Computed values

pristine Mo(110) against hydroxylated m-ZrO2(-111) carrying 4.5 μ-OH per nm², initial uptake of MoO2Cl2 after the inhibitor pyridine (100 Pa; a full layer wherever it stays), under 10 Pa of precursor
functional: transition-state theory on r2SCAN+rVV10 (no better than guessing on published processes)
remark: this method missed its lab check on sticking probabilities; first steps on ideal surfaces, not a film's selectivity; this approach missed its lab check on selectivity; uptake on Mo(110) is rough; uptake on ZrO2 may be too high
log10 uptake rate on Mo(110) minus log10 uptake rate on ZrO2 at 250 °C: 0.0
log10 uptake rate on Mo(110) minus log10 uptake rate on ZrO2 at 400 °C: -0.1
log10 uptake rate on Mo(110) minus log10 uptake rate on ZrO2 at 550 °C: -0.4